Calculated properties

When Cr3Gd2O12 (Pba2, No. 32) is calculated with DFT-HSE06, the computed energy band gap is 3.55 eV.
We ran DFT-HSE06 on TaSr4N4 (P-1, No. 2) and found that its computed energy band gap is 0.40 eV.
We ran r2SCANh on Ta7PdPbK7O24 (R3m, No. 160) and found that its computed energy band gap is 2.09 eV.
When LiTaB2O6 (R-3, No. 148) is calculated with DFT-HSE06, the computed energy band gap is 5.75 eV.